DFT results

| crystal | symmetry | case | theory | remark | substitution energy E_sub [eV] |
|---|---|---|---|---|---|
| ordered Ge₀.₅Si₂.₅N₄ | Pm | S substituting for N (site 6 of 8), sublattice concentration 1/24 | r²SCAN+rVV10 | doubtful | 5.41 |
| ZnSnP2 | P-4m2 | Te substituting for P, 1 in 16 | SevenNet-l3i5 (machine-learned potential) | - | -0.13 |
| MgNi2Ga | Fm-3m | In substituting for Mg, 1 in 8 | r2SCAN | - | 0.49 |
| ordered Sn₀.₁₂₅Ge₀.₈₇₅ | Pmm2 | Ga substituting for Sn, sublattice concentration 1/4 | PBE | - | -0.08 |
| HfPtSi2 | Pmn21 | As substituting for Si (next to 3 Hf, 4 Pt and 3 Si), 1 in 16 | PET-MAD-S 1.6 (machine-learned potential) | - | 0.90 |
| ordered In₁.₅Ga₀.₅O₃ | R3 | Cl substituting for O (site 2 of 2), sublattice concentration 1/24 | SevenNet-0 (machine-learned potential) | - | 2.71 |
| ZnSiPAs | Cc | Ge substituting for Si, sublattice concentration 1/8 | LDA | - | 0.29 |
| Sc₅InN₆ | Cmmm | C substituting for N (site 1 of 4), sublattice concentration 1/12 | MACE-MPA-0 (machine-learned potential) | - | 2.99 |
| zinc aluminate | I4₁/amd | Pb substituting for Al, sublattice concentration 1/8 | PBE | doubtful | 7.81 |
| Al₃PSb₂ | I4̄m2 | Ge substituting for P, sublattice concentration 1/5 | SCAN | doubtful: it includes the strain energy of another functional's geometry | 1.72 |
| InGa₂N₃ | Cmc2₁ | Mg substituting for In, sublattice concentration 1/4 | PBEsol | - | -0.28 |
| alpha-germanium nitride | - | O substituting for N (site 3 of 4), sublattice concentration 1/16 | r²SCAN+D3(BJ) | doubtful: it includes the strain energy of another functional's geometry | -0.05 |
| Al₄PAs₂Sb | R3m | Ge substituting for Sb, sublattice concentration 1/4 | PBE+D3(BJ) | doubtful: it includes the strain energy of another functional's geometry | 0.33 |
| ScGa₂AlN₄ | P4̄2m | Ge substituting for Sc, sublattice concentration 1/4 | PET-OMat-S+D3(BJ) (machine-learned potential) | - | 2.25 |
| In3NPAs | P3m1 | C substituting for N, 1 in 4 | rSCAN | doubtful: it includes the strain energy of another functional's geometry | 1.85 |
| VRu₂Fe | Fm3̄m | Ta substituting for vanadium, sublattice concentration 1/8 | PBEsol | - | -0.11 |